Relaxed structures from a DFT study of F on C's site at the Si core of the 90° Shockley partial in SiC (F-43m)

They can include metastable forms and reference structures, such as a clean host or a free molecule. Learned potentials proposed many of the starting structures, and made any amorphous part.

The defect in the dipole's cell (C287FSi288, charge -1), relaxed in r2SCAN:
576
Lattice="15.0888 -15.1411 0.0158 16.9147 15.1411 -0.0209 0 0 12.3218" pbc="T T T"
C 15.705 -12.923 0.015
Si 17.452 -12.275 0.019
C 12.054 -10.42 0.016
C 17.39 -10.387 0.011
Si 13.836 -9.779 0.014
C 8.446 -7.883 0.026
C 13.825 -7.885 0.011
Si 10.249 -7.251 0.012
Si 15.608 -7.251 0.008
C 10.288 -5.354 0.006
C 15.648 -5.361 0.005
C 20.929 -5.374 0.003
Si 22.702 -4.785 0.02
Si 12.097 -4.722 0.008
Si 6.641 -4.645 0.027
C 22.755 -2.898 0.022
C 27.849 -2.918 0.009
C 12.208 -2.832 0.003
C 6.597 -2.737 0.038
Si 2.897 -2.181 0.02
Si 14.032 -2.202 0
C 2.631 -0.295 0.034
Si 0.822 0.326 0.006
C 27.266 2.156 0.009
C 5.816 2.358 0.004
Si 29.043 2.827 -0.001
C 12.846 4.745 -0.002
C 18.149 4.738 -0.001
C 23.547 4.685 0.033
Si 25.351 5.334 0.011
Si 14.612 5.367 -0.002
Si 19.948 5.364 0.006
C 9.339 7.237 -0.008
C 14.631 7.249 0.004
C 19.973 7.265 0.006
Si 11.102 7.845 0.016
Si 16.399 7.888 0
Si 21.767 7.909 0.015
C 11.084 9.712 0.045
C 16.369 9.777 -0.002
C 21.758 9.817 0.01
Si 12.83 10.352 0.005
Si 18.138 10.417 -0.002
C 18.045 12.306 -0.009
Si 14.475 12.907 -0.014
Si 10.752 0.449 0.071
Si 6.132 0.514 0.138
Si 23.541 2.76 0.067
Si 24.525 -2.324 0.17
Si 8.495 -2.128 0.158
C 25.057 -0.5 0.608
Si 8.501 0.229 1.052
C 26.591 -0.495 1.318
C 20.014 -10.331 1.542
C 16.49 -7.879 1.548
C 21.775 -7.878 1.533
Si 23.546 -7.295 1.545
Si 18.259 -7.239 1.545
C 18.293 -5.359 1.542
Si 14.775 -4.729 1.547
Si 20.068 -4.748 1.543
C 20.152 -2.863 1.536
C 14.886 -2.838 1.544
Si 11.344 -2.191 1.546
Si 16.696 -2.202 1.535
C 22.171 -0.378 1.487
C 11.662 -0.307 1.538
C 16.928 -0.315 1.516
Si 13.436 0.321 1.531
Si 18.753 0.315 1.493
Si 30.177 0.311 1.514
C 3.243 2.243 1.544
C 13.618 2.211 1.527
C 18.953 2.203 1.524
C 8.414 2.276 1.476
Si 15.401 2.845 1.531
Si 20.788 2.809 1.532
Si 4.953 2.948 1.534
Si 10.141 2.9 1.519
C 15.483 4.733 1.537
C 20.843 4.714 1.544
C 26.243 4.663 1.545
C 10.206 4.771 1.528
Si 6.694 5.402 1.504
Si 11.97 5.364 1.538
Si 17.266 5.369 1.538
C 17.29 7.261 1.541
Si 13.743 7.867 1.545
Si 19.074 7.899 1.543
C 13.716 9.746 1.548
C 19.05 9.795 1.541
Si 15.466 10.395 1.538
Si 20.836 10.447 1.544
C 15.376 12.281 1.527
Si 17.117 12.933 1.528
C 16.891 14.824 1.52
C 13.05 -12.938 1.551
Si 14.811 -12.295 1.555
C 14.736 -10.405 1.553
Si 11.133 -9.81 1.559
Si 16.502 -9.765 1.551
C 11.135 -7.901 1.558
Si 12.932 -7.259 1.554
Si 7.549 -7.229 1.569
C 12.974 -5.36 1.554
C 23.544 -5.445 1.556
C 7.567 -5.303 1.565
Si 25.293 -4.84 1.623
Si 9.41 -4.73 1.559
C 9.515 -2.881 1.573
C 3.843 -2.798 1.566
Si 21.926 -2.269 1.551
Si 26.968 -2.331 1.556
Si 5.639 -2.107 1.577
C 5.294 -0.229 1.638
Si 3.475 0.355 1.577
Si 26.267 2.727 1.556
Si 22.652 5.334 1.571
C 11.984 7.234 1.553
C 22.67 7.255 1.556
C 25.266 -2.996 1.714
C 24.38 2.108 1.658
Si 23.919 0.234 1.869
C 9.068 -0.31 2.891
Si 8.632 -2.133 3.049
C 29.279 -0.338 3.014
Si 21.337 0.272 3.016
Si 27.403 0.263 2.966
C 10.996 2.227 3.05
Si 7.569 2.94 2.994
C 7.567 4.806 3.042
C 15.705 -12.923 3.096
Si 17.453 -12.278 3.099
C 12.05 -10.43 3.096
C 17.387 -10.392 3.092
Si 13.832 -9.784 3.093
Si 19.14 -9.74 3.088
C 8.445 -7.893 3.107
C 13.825 -7.891 3.092
C 19.126 -7.871 3.086
Si 10.249 -7.259 3.109
Si 15.607 -7.253 3.088
Si 20.894 -7.269 3.077
C 10.282 -5.362 3.114
C 15.65 -5.364 3.085
C 20.905 -5.41 3.082
Si 22.671 -4.844 3.089
Si 12.091 -4.72 3.099
Si 17.432 -4.728 3.081
Si 6.663 -4.633 3.104
C 22.678 -3.017 3.087
C 27.851 -2.905 3.103
C 12.191 -2.82 3.106
C 17.538 -2.841 3.076
C 6.659 -2.669 3.105
Si 2.874 -2.189 3.094
Si 14.028 -2.198 3.089
Si 19.326 -2.219 3.073
C 2.608 -0.3 3.096
C 14.271 -0.312 3.08
C 19.543 -0.33 3.05
Si 0.817 0.325 3.078
Si 10.807 0.337 3.057
Si 16.084 0.324 3.068
C 16.271 2.212 3.067
C 21.653 2.159 3.095
C 27.24 2.16 3.069
C 5.8 2.374 3.074
Si 12.764 2.845 3.065
Si 18.075 2.843 3.067
Si 29.031 2.815 3.066
C 12.836 4.729 3.077
C 18.153 4.737 3.075
C 23.543 4.681 3.133
Si 25.351 5.325 3.093
Si 9.332 5.39 3.061
Si 14.607 5.359 3.077
Si 19.952 5.362 3.083
C 9.336 7.249 3.076
C 14.626 7.242 3.083
C 19.977 7.267 3.083
Si 11.104 7.842 3.097
Si 16.395 7.883 3.081
Si 21.774 7.911 3.091
C 11.092 9.697 3.127
C 16.363 9.771 3.079
C 21.768 9.832 3.085
Si 12.828 10.355 3.094
Si 18.129 10.41 3.078
C 18.03 12.298 3.07
Si 14.469 12.915 3.058
Si 5.987 0.522 3.22
Si 23.529 2.759 3.187
Si 24.359 -2.348 3.267
C 23.845 -0.512 3.731
Si 8.089 0.499 4.217
C 22.303 -0.499 4.402
C 8.422 2.315 4.541
C 13.032 -12.942 4.629
Si 14.801 -12.3 4.633
C 14.73 -10.409 4.635
C 20.017 -10.349 4.633
Si 11.153 -9.794 4.641
Si 16.497 -9.768 4.631
C 11.15 -7.897 4.642
C 16.486 -7.881 4.629
C 21.774 -7.872 4.619
Si 12.94 -7.257 4.634
Si 23.545 -7.284 4.631
Si 7.548 -7.233 4.646
Si 18.254 -7.241 4.623
C 12.984 -5.362 4.631
C 18.287 -5.364 4.623
C 23.546 -5.427 4.641
C 7.557 -5.305 4.646
Si 20.061 -4.76 4.62
Si 9.38 -4.682 4.643
Si 14.781 -4.73 4.626
C 20.138 -2.886 4.618
C 3.811 -2.827 4.631
C 14.896 -2.841 4.621
Si 21.909 -2.326 4.609
Si 26.963 -2.274 4.634
Si 11.307 -2.16 4.65
Si 16.7 -2.2 4.616
Si 5.585 -2.141 4.634
C 26.735 -0.382 4.552
C 11.586 -0.276 4.65
C 16.931 -0.314 4.606
Si 13.428 0.334 4.623
Si 18.734 0.319 4.595
Si 30.15 0.307 4.576
C 3.241 2.237 4.628
C 13.629 2.219 4.606
C 18.941 2.209 4.612
Si 15.412 2.846 4.608
Si 20.769 2.823 4.619
Si 26.337 2.805 4.642
Si 4.965 2.923 4.621
Si 10.179 2.896 4.581
C 15.488 4.735 4.616
C 20.836 4.723 4.628
C 26.278 4.706 4.629
C 10.206 4.766 4.6
Si 6.69 5.406 4.587
Si 11.975 5.366 4.618
Si 17.269 5.367 4.617
C 11.985 7.234 4.634
C 17.288 7.257 4.62
C 22.665 7.26 4.637
Si 13.745 7.865 4.625
Si 19.07 7.89 4.623
C 13.718 9.741 4.627
C 19.04 9.783 4.619
Si 15.465 10.396 4.617
Si 20.821 10.427 4.621
C 15.372 12.285 4.606
Si 17.113 12.933 4.607
C 16.88 14.824 4.59
Si 25.303 -4.828 4.681
C 25.281 -2.974 4.74
C 9.418 -2.756 4.651
C 5.149 -0.277 4.686
Si 3.408 0.341 4.65
C 24.554 2.141 4.744
Si 22.645 5.344 4.653
Si 24.988 0.259 4.956
C 7.802 -0.296 5.928
Si 21.509 0.264 6.047
Si 19.338 -2.215 6.15
Si 8.328 -2.149 6.106
C 14.299 -0.313 6.143
C 19.629 -0.332 6.097
C 29.362 -0.34 6.134
Si 16.09 0.326 6.14
Si 27.568 0.262 6.087
C 21.685 2.162 6.137
C 5.859 2.268 6.146
C 11.074 2.355 6.134
Si 7.575 2.938 6.084
Si 12.822 2.901 6.146
C 7.57 4.796 6.122
Si 9.337 5.387 6.137
Si 14.475 12.907 6.148
C 15.698 -12.925 6.175
Si 17.445 -12.278 6.173
C 12.055 -10.424 6.182
C 17.386 -10.389 6.17
Si 13.836 -9.781 6.178
Si 19.137 -9.726 6.159
C 8.446 -7.885 6.187
C 13.827 -7.887 6.175
C 19.132 -7.854 6.162
Si 10.249 -7.25 6.176
Si 15.608 -7.251 6.17
Si 20.903 -7.246 6.158
C 15.65 -5.361 6.168
C 20.928 -5.373 6.164
C 10.285 -5.345 6.168
Si 22.702 -4.784 6.18
Si 6.607 -4.694 6.183
Si 12.099 -4.721 6.167
Si 17.434 -4.725 6.163
C 22.755 -2.897 6.183
C 27.849 -2.917 6.17
C 6.527 -2.804 6.178
C 12.208 -2.83 6.158
C 17.542 -2.837 6.158
Si 2.878 -2.192 6.179
Si 14.04 -2.197 6.157
C 2.599 -0.305 6.194
Si 0.803 0.323 6.169
Si 6.038 0.368 6.17
Si 10.939 0.503 6.238
C 16.273 2.215 6.151
C 27.265 2.155 6.172
Si 18.073 2.846 6.151
Si 23.54 2.759 6.228
Si 29.042 2.825 6.163
C 18.15 4.737 6.16
C 23.547 4.684 6.194
C 12.865 4.768 6.158
Si 25.351 5.331 6.172
Si 14.626 5.38 6.158
Si 19.947 5.359 6.167
C 9.338 7.243 6.153
C 14.636 7.257 6.164
C 19.967 7.257 6.167
Si 11.103 7.85 6.176
Si 16.401 7.89 6.161
Si 21.758 7.892 6.174
C 11.083 9.715 6.206
C 16.366 9.776 6.159
C 21.734 9.792 6.165
Si 12.83 10.354 6.167
Si 18.132 10.412 6.159
C 18.033 12.3 6.152
Si 24.526 -2.324 6.331
C 25.057 -0.5 6.77
Si 8.849 0.507 7.205
C 26.591 -0.495 7.481
C 9.427 -2.754 7.624
C 22.17 -0.377 7.649
C 8.443 2.314 7.605
C 13.051 -12.939 7.715
Si 14.812 -12.296 7.718
C 14.737 -10.407 7.716
C 20.017 -10.343 7.684
Si 11.133 -9.807 7.722
Si 16.502 -9.766 7.712
C 11.135 -7.893 7.72
C 16.491 -7.879 7.709
C 21.773 -7.873 7.695
Si 12.933 -7.256 7.715
Si 23.546 -7.292 7.706
Si 7.549 -7.227 7.729
Si 18.259 -7.239 7.704
C 12.975 -5.357 7.712
C 18.293 -5.358 7.703
C 23.544 -5.443 7.717
C 7.558 -5.298 7.719
Si 9.38 -4.67 7.683
Si 14.776 -4.727 7.707
Si 20.068 -4.746 7.704
C 20.152 -2.862 7.698
C 3.83 -2.808 7.725
C 14.887 -2.834 7.704
Si 21.926 -2.268 7.713
Si 26.968 -2.33 7.718
Si 11.347 -2.157 7.679
Si 16.698 -2.198 7.696
Si 5.617 -2.139 7.739
C 11.771 -0.298 7.704
C 16.933 -0.312 7.68
Si 3.462 0.35 7.717
Si 13.506 0.328 7.697
Si 18.756 0.316 7.655
Si 30.178 0.31 7.681
C 3.243 2.238 7.691
C 13.645 2.222 7.69
C 18.955 2.205 7.687
Si 26.267 2.728 7.718
Si 20.789 2.81 7.694
Si 4.956 2.933 7.665
Si 10.197 2.947 7.667
Si 15.42 2.852 7.694
C 15.493 4.74 7.699
C 20.844 4.714 7.706
C 26.243 4.666 7.708
C 10.214 4.797 7.688
Si 22.653 5.334 7.733
Si 6.687 5.412 7.658
Si 11.985 5.38 7.697
Si 17.272 5.372 7.7
C 11.988 7.244 7.713
C 17.291 7.263 7.702
C 22.669 7.256 7.717
Si 13.748 7.873 7.706
Si 19.073 7.897 7.705
C 13.718 9.751 7.71
C 19.046 9.792 7.702
Si 15.468 10.397 7.7
Si 20.828 10.437 7.706
C 15.378 12.283 7.69
Si 17.12 12.933 7.693
C 16.895 14.824 7.693
Si 25.294 -4.839 7.785
C 5.295 -0.25 7.75
C 24.38 2.109 7.82
C 25.266 -2.995 7.876
Si 23.919 0.235 8.031
C 9.154 -0.283 8.874
Si 27.403 0.264 9.129
Si 7.542 2.975 9.147
C 17.391 -10.394 9.25
Si 19.142 -9.741 9.24
C 19.127 -7.871 9.241
Si 15.608 -7.252 9.248
Si 20.894 -7.267 9.239
C 15.65 -5.363 9.245
C 20.905 -5.409 9.244
C 10.269 -5.308 9.247
Si 12.089 -4.705 9.25
Si 17.432 -4.727 9.243
C 22.678 -3.016 9.249
C 12.182 -2.808 9.249
C 17.537 -2.84 9.238
Si 14.028 -2.191 9.244
Si 19.326 -2.217 9.236
Si 8.632 -2.108 9.204
C 19.543 -0.329 9.215
C 29.28 -0.337 9.178
Si 0.839 0.327 9.247
Si 10.884 0.345 9.2
Si 16.096 0.326 9.24
Si 21.337 0.273 9.178
C 11.009 2.238 9.201
C 16.276 2.215 9.235
C 27.242 2.162 9.231
C 5.776 2.411 9.221
Si 18.078 2.845 9.232
Si 29.032 2.817 9.228
Si 12.782 2.854 9.225
C 12.842 4.736 9.236
C 18.155 4.74 9.239
C 7.572 4.816 9.195
Si 9.34 5.399 9.226
Si 14.613 5.364 9.238
Si 19.954 5.365 9.245
C 14.63 7.247 9.244
C 9.337 7.253 9.239
C 19.98 7.271 9.245
Si 16.398 7.887 9.243
C 16.368 9.775 9.241
C 21.773 9.839 9.246
Si 18.136 10.415 9.242
C 18.042 12.305 9.235
Si 14.47 12.916 9.222
C 15.712 -12.923 9.256
Si 17.459 -12.279 9.258
C 12.051 -10.427 9.257
Si 13.834 -9.783 9.254
C 8.445 -7.88 9.268
C 13.826 -7.889 9.252
Si 10.242 -7.231 9.257
Si 22.671 -4.843 9.251
Si 6.666 -4.622 9.265
C 27.852 -2.904 9.265
C 6.666 -2.661 9.254
Si 2.892 -2.184 9.267
C 2.653 -0.292 9.271
C 14.292 -0.306 9.26
Si 5.947 0.563 9.302
C 21.654 2.161 9.258
Si 23.53 2.762 9.349
C 23.544 4.686 9.295
Si 25.352 5.333 9.255
Si 11.107 7.845 9.26
Si 21.776 7.917 9.254
C 11.093 9.699 9.289
Si 12.83 10.357 9.256
Si 24.359 -2.347 9.428
C 23.845 -0.512 9.893
Si 8.08 0.598 9.993
C 22.303 -0.499 10.564
C 26.734 -0.381 10.712
Si 30.157 0.309 10.737
C 8.405 2.276 10.683
Si 10.17 2.88 10.743
C 13.037 -12.94 10.789
Si 14.807 -12.299 10.795
C 14.733 -10.409 10.795
C 20.017 -10.327 10.789
Si 11.151 -9.785 10.797
Si 16.502 -9.768 10.791
C 11.146 -7.882 10.792
C 16.488 -7.882 10.789
C 21.777 -7.872 10.779
Si 12.938 -7.25 10.791
Si 23.547 -7.283 10.796
Si 7.551 -7.216 10.81
Si 18.256 -7.244 10.783
C 12.979 -5.356 10.786
C 18.288 -5.366 10.783
C 23.547 -5.427 10.803
C 7.566 -5.283 10.806
Si 20.061 -4.761 10.782
Si 25.303 -4.827 10.844
Si 9.387 -4.651 10.809
Si 14.778 -4.728 10.785
C 20.137 -2.887 10.779
C 3.852 -2.796 10.8
C 14.89 -2.839 10.781
C 9.454 -2.738 10.825
Si 21.908 -2.325 10.771
Si 26.963 -2.273 10.795
Si 11.309 -2.165 10.808
Si 16.697 -2.2 10.778
Si 5.649 -2.097 10.819
C 11.558 -0.277 10.816
C 16.931 -0.314 10.777
Si 13.41 0.334 10.794
Si 18.734 0.32 10.761
Si 3.478 0.358 10.835
C 3.245 2.246 10.789
C 13.616 2.218 10.773
C 18.942 2.21 10.776
Si 15.405 2.846 10.773
Si 20.77 2.825 10.782
Si 26.338 2.808 10.803
Si 4.952 2.955 10.79
C 15.485 4.735 10.778
C 20.838 4.727 10.79
C 26.279 4.711 10.789
C 10.201 4.753 10.759
Si 6.694 5.407 10.757
Si 11.971 5.359 10.78
Si 17.269 5.37 10.779
Si 22.647 5.35 10.815
C 11.983 7.229 10.795
C 17.292 7.262 10.782
C 22.669 7.27 10.799
Si 13.745 7.863 10.786
Si 19.077 7.899 10.785
C 13.719 9.74 10.789
C 19.055 9.796 10.781
Si 15.467 10.397 10.779
Si 20.842 10.45 10.788
C 15.377 12.287 10.767
Si 17.121 12.935 10.77
C 16.893 14.826 10.752
C 25.281 -2.974 10.901
C 5.276 -0.212 10.884
C 24.555 2.143 10.905
F 7.871 -0.7 10.972
Si 24.988 0.26 11.117
Si 21.51 0.264 12.208
Si 27.568 0.262 12.246
Si 19.14 -9.723 12.328
C 19.133 -7.852 12.325
Si 20.906 -7.248 12.321
Si 17.433 -4.727 12.323
C 17.541 -2.839 12.319
Si 19.337 -2.216 12.311
C 14.271 -0.316 12.314
C 19.631 -0.333 12.26
C 29.362 -0.34 12.291
Si 16.073 0.323 12.307
C 16.264 2.212 12.314
C 21.685 2.162 12.298
C 11.013 2.299 12.3
Si 18.068 2.846 12.313
Si 7.572 2.906 12.282
Si 12.774 2.87 12.312
C 7.577 4.782 12.278
Si 9.337 5.376 12.305
